Q: What does vdW-DF2 give for methanol adsorbed on clean Pd(111) (0.95 intact molecules per nm²)?
A: The shortest bond from adsorbate O to surface Pd is 2.45 Å.